| Compound | Space group | Method | Result |
|---|---|---|---|
| AgFrCl3 | Pm-3m, No. 221 | r2SCAN+rVV10 | nearest neighbours (Ag–Cl) 2.57 Å; nearest neighbours (Fr–Cl) 3.63 Å |
| potassium yttrium mercury selenide KYHgSe$_{3}$ | Cmcm | r2SCAN+rVV10 | nearest neighbours (Hg–Se) 2.59 Å; nearest neighbours (Y–Se) 2.90 Å; nearest neighbours (K–Se) 3.30 Å |
| La-Pt-Au compound La$_{3}$Pt$_{2}$Au$_{4}$ | C2/m | r2SCAN meta-GGA | nearest neighbours (Pt–Au) 2.74 Å; nearest neighbours (La–Pt) 3.06 Å |
| calcium bismuth phosphide Ca$_{3}$BiP | Pnma | r2SCAN+rVV10 | nearest neighbours (Ca–P) 2.78 Å; nearest neighbours (Ca–Bi) 3.21 Å |
| C6H5Ag2ClO5S | P21/c | r2SCAN+rVV10 | nearest neighbours (H–O) 0.98 Å; nearest neighbours (H–C) 1.08 Å; nearest neighbours (C–O) 1.32 Å; nearest neighbours (C–C) 1.38 Å; nearest neighbours (O–S) 1.45 Å; nearest neighbours (C–Cl) 1.74 Å |
| hafnium nickel silicide Hf$_{3}$Ni$_{2}$Si$_{3}$ | Cmcm | r2SCAN meta-GGA | nearest neighbours (Ni–Si) 2.26 Å; nearest neighbours (Hf–Si) 2.70 Å |
| YCo5Ga7 | Imm2 | r2SCAN meta-GGA | nearest neighbours (Co–Co) 2.41 Å; nearest neighbours (Co–Ga) 2.44 Å; nearest neighbours (Ga–Ga) 2.62 Å; nearest neighbours (Y–Ga) 2.87 Å |
| lithium samarium terbium telluride Li$_{3}$SmTb$_{2}$Te$_{6}$ | C2/m | r2SCAN+rVV10 | nearest neighbours (Li–Te) 3.01 Å; nearest neighbours (Tb–Te) 3.08 Å; nearest neighbours (Sm–Te) 3.12 Å |
| Ag2Zn2Mo3O12 | P1 | r2SCAN meta-GGA | nearest neighbours (Mo–O) 1.74 Å; nearest neighbours (Zn–O) 1.97 Å; nearest neighbours (Ag–O) 2.19 Å |
| C$_{22}$H$_{12}$S$_{2}$ | P2$_{1}$ | r2SCAN+rVV10 | nearest neighbours (C–H) 1.08 Å; nearest neighbours (C–C) 1.37 Å; nearest neighbours (C–S) 1.73 Å |
| C10H24CuN4O14 | P-1 | r2SCAN+rVV10 | nearest neighbours (H–O) 0.97 Å; nearest neighbours (N–H) 1.02 Å; nearest neighbours (H–C) 1.09 Å; nearest neighbours (C–O) 1.24 Å; nearest neighbours (Cu–O) 1.95 Å |
| Ba-Ag-Sn compound Ba$_{2}$Ag$_{3}$Sn$_{5}$ | P$\bar{4}$m2 | r2SCAN meta-GGA | nearest neighbours (Ag–Sn) 2.77 Å; nearest neighbours (Ag–Ag) 2.81 Å; nearest neighbours (Sn–Sn) 3.01 Å; nearest neighbours (Ba–Ag) 3.62 Å |
| strontium copper silicide SrCu$_{3}$Si | Imma | r2SCAN meta-GGA | nearest neighbours (Cu–Si) 2.34 Å; nearest neighbours (Sr–Cu) 3.07 Å |
| bismuth americium vanadium oxide BiAmV$_{2}$O$_{8}$ | I$\bar{4}$m2 | r2SCAN meta-GGA | nearest neighbours (V–O) 1.71 Å; nearest neighbours (Am–O) 2.39 Å; nearest neighbours (Bi–O) 2.39 Å |
| La2IrAu | P21/m | r2SCAN meta-GGA | nearest neighbours (La–Ir) 2.88 Å; nearest neighbours (Ir–Au) 3.08 Å |
| platinum zinc arsenide Pt$_{8}$Zn$_{2}$As | P4/mmm | r2SCAN meta-GGA | nearest neighbours (Pt–As) 2.54 Å; nearest neighbours (Pt–Pt) 2.75 Å; nearest neighbours (Pt–Zn) 2.76 Å |
| rubidium mercury technetium chloride Rb$_{2}$HgTcCl$_{6}$ | C2/m | r2SCAN+rVV10 | nearest neighbours (Tc–Cl) 2.36 Å; nearest neighbours (Rb–Cl) 3.34 Å; nearest neighbours (Hg–Cl) 3.53 Å |
| niobium iridium silicide NbIrSi | Pnma | r2SCAN meta-GGA | nearest neighbours (Ir–Si) 2.40 Å; nearest neighbours (Nb–Si) 2.68 Å |
| La-Pd-Au-Zn compound La$_{2}$Pd$_{3}$AuZn$_{4}$ | P$\bar{4}$m2 | r2SCAN meta-GGA | nearest neighbours (Pd–Zn) 2.50 Å; nearest neighbours (Au–Zn) 2.57 Å; nearest neighbours (La–Zn) 3.31 Å |
| ScSr$_{2}$GeS$_{5}$ | Cmc2$_{1}$ | r2SCAN meta-GGA | nearest neighbours (Ge–S) 2.25 Å; nearest neighbours (Sc–S) 2.46 Å; nearest neighbours (Sr–S) 3.01 Å |
| magnesium silicide MgSi | P2$_{1}$/m | r2SCAN meta-GGA | nearest neighbours (Si–Si) 2.38 Å; nearest neighbours (Mg–Si) 2.69 Å |
| KAsTeO$_{6}$ | P312 | r2SCAN meta-GGA | nearest neighbours (As–O) 1.85 Å; nearest neighbours (Te–O) 1.94 Å; nearest neighbours (K–O) 2.74 Å |
| PbSbO$_{2}$Br | Cmcm | r2SCAN meta-GGA | nearest neighbours (Sb–O) 2.11 Å; nearest neighbours (Pb–O) 2.53 Å; nearest neighbours (Pb–Br) 3.24 Å |
| GaTi$_{4}$C$_{2}$Sb | P$\bar{6}$m2 | r2SCAN meta-GGA | nearest neighbours (Ti–C) 2.13 Å; nearest neighbours (Ti–Ga) 2.83 Å; nearest neighbours (Ti–Sb) 2.89 Å |
| Zr-Rh compound Zr$_{2}$Rh | I4/mmm | r2SCAN meta-GGA | nearest neighbours (Zr–Rh) 2.85 Å |
| Hf-Ta-W compound HfTa$_{4}$W | C2/m | r2SCAN meta-GGA | nearest neighbours (Ta–W) 2.77 Å; nearest neighbours (Hf–Ta) 2.92 Å |
| Zn-In compound ZnIn | P2$_{1}$/m | r2SCAN meta-GGA | nearest neighbours (Zn–Zn) 2.56 Å; nearest neighbours (Zn–In) 2.68 Å |
| YbNiO3 | P21/c | r2SCAN+U | nearest neighbours (Ni–O) 1.89 Å; nearest neighbours (Yb–O) 2.20 Å |
| lanthanum gallium germanide LaGaGe | P3m1 | r2SCAN meta-GGA | nearest neighbours (Ga–Ge) 2.53 Å; nearest neighbours (La–Ga) 3.10 Å |
| Mg-Ag-In compound Mg$_{5}$AgIn$_{2}$ | Imm2 | r2SCAN meta-GGA | nearest neighbours (Mg–Ag) 2.87 Å; nearest neighbours (In–In) 2.99 Å |
| Sr-Rh-Al compound SrRhAl$_{9}$ | P6$_{3}$/mmc | r2SCAN meta-GGA | nearest neighbours (Rh–Al) 2.53 Å; nearest neighbours (Sr–Al) 3.36 Å |
| cerium magnesium iodide CeMgI$_{6}$ | P$\bar{3}$1m | r2SCAN+rVV10 | nearest neighbours (Mg–I) 2.93 Å; nearest neighbours (Ce–I) 3.02 Å |